| compound | case | theory | remark | bond dissociation energy at 298 K (as an enthalpy) [kJ mol⁻¹] |
|---|---|---|---|---|
| gas-phase reaction Ru(thd)3 → Ru(thd)2 + thd | thd: 2,2,6,6-tetramethyl-3,5-heptanedionato | r2SCAN-D4//PBE0-D3(BJ) | not checked against measurements | 345.8 |
| the gas-phase reaction Cr(CO)5(py) → Cr(CO)4(py) + CO | py: pyridine | ωB97M(2)//PBE0-D3(BJ) | this method missed its lab check | 161.1 |